bare C54-phase TiSi₂(001), surface Ti atom (bonded to 10 Si, and to Ru of the adsorbate; 2.1 Å below the adsorbate-free surface's top heavy atom) beside reacted RuO4 (split into O3Ru (on Si and Ti) and O (on Si and Ti)), coverage 0.64 per nm² / r2SCAN ΔSCF on r2SCAN+rVV10 geometries (remark: its lab check passed, but had no case like this; the thin slab distorts; the surface is metastable, as it has a lower form; its calibration, in a metal, may not carry over; other products may be lower) / Ti 2p3/2 XPS peak position on a Fermi-referenced binding-energy scale calibrated with one measured line: 453.69 eV
orthorhombic Hf0.5Zr0.5O2 between TiN(111) electrodes with 5.6 more O per nm², Ti atom (bonded to 3 N at 2.08 to 2.23 Å, 1 C at 2.09 Å and 2 O at 2.18 to 2.19 Å; bonded to the added C; in the electrode's outer plane that the polarization points away from) at C on O's site (1.4 Å outside the electrode's outer plane that the polarization points away from) in a stack / r2SCAN ΔSCF (remark: atoms' shifts narrowly missed their lab check; one small model of the interface; the oxide has a head-to-head domain wall) / Fermi-level-referenced Ti 2p3/2 binding energy (calibrated with one measured line): 455.05 eV / Ti 2p binding energy shift with respect to the average peak position within the electrode without the defect: -0.10 eV